First-principles data

compound; symmetry; method; G [GPa]; Young's modulus E [GPa]; Poisson's coefficient ν; mass per unit volume [g/cc]; bulk modulus of elasticity [GPa]; universal anisotropy index A^U
BiTi4Sb; I4mm, tetragonal; DFT-r2SCAN; 40.9; 107; 0.31; 7.26; 89.8; 1.4
Pd3K2S4; Fddd, orthorhombic; DFT-r2SCAN; 10.4; 27.8; 0.34; 4.13; 25.3; 0.68